With r²SCAN ΔSCF, we obtain for a pair made of C substituting for S and Re substituting for Mo in 2H-MoS2 [P6_3/mmc] (2H polytype, at the measured lattice, charge +1, atom: Re with 1 C at 2.01 Å and 5 S at 2.39 to 2.40 Å, part of the defect) (remark: such values missed their lab check, which had only other elements; the frozen core may make Re's shifts too large) a Re 4f BE shift referenced to the rhenium-on-molybdenum defect with charge +1 of -0.17 eV, a Re 4f BE shift due to initial-state effects, relative to the Re-on-Mo defect at q = +1 of -0.19 eV and a core-hole screening contribution to the Re 4f binding-energy shift with respect to substitutional Re_Mo with charge +1 of 0.02 eV.